Computed values

1. Bi$_{3}$TiAl$_{2}$O$_{9}$ (P4/mmm): r2SCAN meta-GGA theoretical electronic band gap 0.0 eV
2. beta-GaAlO$_{3}$ (C2/m), +1.2% (010) biaxial strain: DFT (PBE) hole effective mass (harmonic mean over directions) 4.553 mₑ, E$_{strain}$ 3.316 meV atom⁻¹, half-trace of the in-plane stress tensor (compression negative) 4.571 GPa